compound; space group; system; theory; remark; density of states within about 0.4 eV of the Fermi level [states/eV per atom]
HfWNbC₃; No. 164; under 15 GPa pressure; DFT-PBEsol; -; 0.334
SrZn2; Cmmm; -; PBE+D3(BJ); -; 0.696
Pt2NiAg2Cu7; Pmmm; -; DFT-r2SCAN; doubtful: the average over energy may be far from the value at the Fermi level itself, and can even change the other way; 0.431
SnPb₄Si; No. 156; under 4.5 GPa pressure; PW91; -; 0.267